First-principles data

formula & space group & system & theory & remark & result \\
\hline
Nb6GaGe & Pm-3 & - & SCAN & - & theoretical bandgap energy 0.00 eV \\
rhombohedral Cs4CdSc2Cl12 & R-3m & - & hybrid DFT (HSE06) & - & formation energy from the elements -2.10 eV per atom \\
cubic MnRh & Pm-3m & - & optB88-vdW & doubtful: it includes the strain energy of another functional's geometry & formation energy from the elements -0.15 eV per atom \\
cubic MgIrRhAl & F-43m & +2% biaxial strain in the (001) plane & DFT (r2SCAN) & - & crystallographic density D_x 10.12 g/cm3; mean nearest-neighbour distance 2.643 Å; shortest Rh–X distance (X in the first shell) 2.643 Å; longest Rh–neighbour distance in the first coordination sphere 2.643 Å; out-of-plane strain ε_⊥ for the (001) orientation -1.319 % \\